Calculated properties

(010) monoclinic ordered Hf0.5Zr0.5Si surface (space group #11), 7.6 Å thick / GGA-PBE / vacuum work function 3.56 eV
rock-salt LaSe (space group Fm-3m), neutral Se vacancy, 32-atom cell / GGA-PBE / average outward movement of the atoms coordinating the defect site 0.020 Å / greatest distance moved by any host atom 0.020 Å
zinc-blende SiGe (space group F-43m), (110) surface, 3.9 Å film, hydrogen-capped / WC / ionization energy 4.97 eV
cubic perovskite rubidium magnesium hydride, neutral native Mg interstitial, vs. pure elements, 40 atoms/cell / PET-OMat-S (machine-learned potential) / defect formation energy 4.45 eV
(001) rock-salt magnesium oxide surface, 8.4 Å thick / HSE03 / calculated energy gap 4.69 eV; vs experiment: bulk MgO (Fm-3m): band gap 7.8 eV (direct)
SnSiC2 (space group P3m1), neutral C vacancy (next to 3 Si and 1 Sn), 36-atom cell / GGA-PBEsol / average outward movement of the atoms coordinating the defect site 0.004 Å / greatest distance moved by any host atom 0.453 Å
Zr2CN (space group P4/mmm), (110) surface, 9.2 Å film / r²SCAN+SOC (remark: doubtful: it includes the strain energy of another functional's geometry) / surface energy per unit area 1.53 J m⁻²
monoclinic calcium zirconium niobium oxide CaZrNb2O8 (space group #5), neutral missing Nb atom (site 1 of 2), vs. pure elements, 24 atoms/cell / GGA-PBE / defect formation energy 15.57 eV
L12 CdPt3, In substituting for Cd, 1-in-8 replacement / GGA-PBEsol / lattice parameter along the a axis 3.983 Å / average bond length at the dopant site (12 nearest neighbors) 2.812 Å / relative change in volume per atom 0.139 %
(110) tetragonal scandium indium nitride Sc2InN3 surface (space group #139), 9.1 Å thick / LDA (remark: doubtful: it includes the strain energy of another functional's geometry) / surface energy per unit area 1.28 J m⁻²
(0001) rhombohedral yttrium oxide surface (space group #167), 12.7 Å thick / HSE06@PBE / calculated smallest direct gap 3.824 eV; vs experiment: bulk Y2O3 (cubic, Ia-3): band gap 5.6 eV
MgZn2O3 (space group Imm2), (010) surface, 9.7 Å film / GGA-PBE / ionization energy 6.25 eV
alpha-tin monoxide, atomically thin sheet, 3 layers thick / vdW-DF-cx / ionization energy 4.17 eV; vs experiment: SnO (P4/nmm): ionisation energy 4.65 eV (film, p-type, measured in air, photoelectron spectroscopy in air)
trigonal ordered ZnS0.75Se0.25 (space group #156) / GGA-PBE / calculated maximum gap around the Fermi energy 1.442 eV / calculated E_gap (HOMO-LUMO) 1.442 eV
orthorhombic hafnium titanium nitride HfTiN (space group #65) / GGA-PBEsol / lattice parameter along the a axis 6.953 Å / b 7.488 Å / unit-cell parameter c 3.121 Å / density ρ 9.825 g/cm3 / average nearest-neighbour interatomic distance 2.120 Å / shortest interatomic distance 2.085 Å
monoclinic scandium aluminum nitride ScAl5N6 (space group #12) / SevenNet-0+D3(BJ) (machine-learned potential) / ΔEf -1.49 eV per atom
(001) cubic tin telluride surface, 6.3 Å thick / SCAN / conduction band minimum below the vacuum level 3.37 eV; vs experiment: SnTe (cubic, Fm-3m): electron affinity 4.5 eV (298 K)
(110) tetragonal Al-Mn-Cu compound Al2MnCu surface (space group #123), 4.0 Å thick / r²SCAN (remark: doubtful: it includes the strain energy of another functional's geometry) / surface energy per unit area 1.45 J m⁻²
WSSe (space group Cm) / r²SCAN+D3(BJ) / average volume per atom 19.3 Å³ per atom
cubic ordered AlAs0.75P0.25 (space group #215) / GFN1-xTB (tight binding) / incompressibility 69 GPa
In6Al (space group C2/m) / LDA / N(E) within ~0.4 eV of EF 0.445 states/eV per atom
rhombohedral Sb2SSeTe (space group #160), atomically thin sheet, 3 layers thick / PET-MAD-S 1.6+D3(BJ) (machine-learned potential) / cleaving energy 0.36 J m⁻²
(001) monoclinic zinc tungstate surface (space group #13), 7.5 Å thick / HSE06@PBE / ionization energy 8.82 eV
cubic titanium iron tin carbide Ti4Fe8SnC3 (space group #221) / r²SCAN / average volume per atom 10.6 Å³ per atom
orthorhombic strontium tin sulfide Sr2SnS4 (space group #40), Cl substituting for S (5-fold site), 12.5% Cl doping / LAK / total spin moment ms of the cell 1 μB / largest single-site spin moment (m_max) 0.354 μB
(100) orthorhombic ordered SnS0.5Se0.5 surface (space group #31), 4.1 Å thick / GGA-PBE / conduction band minimum below the vacuum level 4.03 eV
tetragonal lithium iron arsenide (space group #129), neutral missing As atom, vs. pure elements, 24 atoms/cell / SCAN (remark: doubtful: it includes the strain energy of another functional's geometry) / defect formation energy 1.62 eV
tetragonal barium iron niobate (space group #123) / HSE / largest single-site spin moment (m_max) 4.231 μB
(110) cubic yttrium platinum antimonide surface (space group #216), 6.9 Å thick / GGA-PBEsol (remark: doubtful) / vacuum work function 3.77 eV
(100) orthorhombic ordered AlP0.6As0.4 surface (space group #44), 5.9 Å thick / HSE06@PBE / ionization energy 5.93 eV
(110) tetragonal Cr-Mn-Ga-Al compound Cr3MnGaAl surface (space group #99), 8.2 Å thick / GGA-PBEsol (remark: doubtful) / N(E) within ~0.2 eV of EF 0.803 states/eV per atom
(010) monoclinic Ga-Sn compound Ga3Sn surface (space group #8), 5.2 Å thick / PET-OMat-S (machine-learned potential) / surface energy per unit area 0.34 J m⁻²